DFT results

- Zr4Ga2Al9Si (zirconium gallium aluminum silicide) (Pmmm): DFT-r2SCAN number of 3p electrons per aluminum atom in filled states 2.1, band center ε_3p − EF of occupied Al states -3.88 eV, number of 3p electrons per silicon atom in filled states 2.7, band center ε_3p − EF of occupied Si states -3.92 eV
- ScCuGe2 (scandium copper germanide) (Cmcm): DFT-r2SCAN color coordinate L* 82, redness (a*) -1, yellowness (b*) 3, C* 3
- La-Ru-In compound La12Ru3In2 (I4/mmm): DFT-r2SCAN color coordinate L* 82, redness (a*) 1, yellowness (b*) 3, C* 3
- AgTi2S4 (silver titanium sulfide) (C2/m): DFT-r2SCAN bulk modulus B 56.3 GPa